Task: estimate the binary-encounter-Bethe (BEB) theory on Hartree-Fock orbitals with an ωB97M-V threshold result for gaseous B(tBu)Cl2 (name: (tert-butyl)dichloroborane) (remark: this method missed its lab check).
Answer: maximum of the total ionization cross section σ_ion(E) for electron collisions 18.0 Å²

Task: estimate the ωB97M-V/C-PCM//B3LYP-D4 result for the aqueous cleavage of the Zr-O bond of Zr(OH)3-OZr(OH)3 (a cluster model of ZrO2) by H2O2 (keeping its O-O bond) (3 further explicit waters, etchant at 1 mol/L, a path on which the metal first binds the new group) (remark: this method missed its lab check; includes the metal's uptake of water; the metal may hold too few waters; forms with a further bridge, which can be much lower, were left out).
Answer: ΔG of the reactant complex vs. separated reactants (25 °C) -106.4 kJ/mol, free energy of the Zr–O bond-forming transition state TS1 relative to the isolated reactants at 25 °C -90.5 kJ/mol, relative Gibbs energy of intermediate 1 (bond intact, new group other than H2O on the metal center, 25 °C, separated reactants = 0) -120.2 kJ/mol, G(TS2) − G(separated reactants) for H transfer at 25 °C -120.8 kJ/mol, Gibbs free energy change at 25 °C from the separated reactants to the second intermediate, with the bond intact and a new non-water ligand on the metal center -150.1 kJ/mol and Gibbs energy of the third transition state relative to the separated reactants (Zr-O forms, Zr-O breaks and H transfer, 25 °C) -95.1 kJ/mol

Task: estimate the HSE06 on r²SCAN geometries result for an O atom (bonded to 1 In and 2 Ga at 1.95 to 2.28 Å) in amorphous In-Ga oxide (In:Ga = 2:1) (defect-free, quenched sample 3) (remark: such values missed their lab check; a learned potential made the glass).
Answer: ¹⁷O quadrupole coupling constant (C_Q) -4.73 MHz

Task: estimate the PBEsol on rescaled r²SCAN geometries result for a single Ar atom inserted into amorphous Ta4N5 (mean over cells, without zero-point energy) (remark: not checked against measurements; a cell of the glass isn't fully settled; the settled glass's own saddles weren't calculated, which makes the barrier unsure; leaves out a cell with no converged saddle; for H in metallic glasses such barriers are mostly above the measured ones; a learned potential made the glass).
Answer: activation energy of permeation per atom, from Ar gas 7.56 eV